{"formula": "Pd3Cd", "sg": "Pm-3m", "case": "on the lattice of Pd3In", "xc": "DFT-HSE06", "theoretical E_gap [eV]": 0.00}
{"formula": "Cd2MgPd5", "sg": "I4/mmm", "xc": "DFT-r2SCAN", "theoretical E_gap [eV]": 0.00}